Calculated properties

RbHoS2 in R-3m, No. 166 by r2SCAN+rVV10 (remark: 4f levels left out) → ∂Eg/∂p -45.6 meV/GPa, computed band-gap deformation potential dE_g/d ln V 2.29 eV, bulk modulus of elasticity 50.2 GPa
Cr2SeS2 in Immm by r2SCAN shifted to the HSE06 gap → computed onset–gap separation (E_onset − E_gap) 0.19 eV, E_onset (direct absorption, α = 10/μm) 1.63 eV, limiting efficiency of a 0.5-micrometre-thick solar cell based on the direct absorption spectrum 26.9 %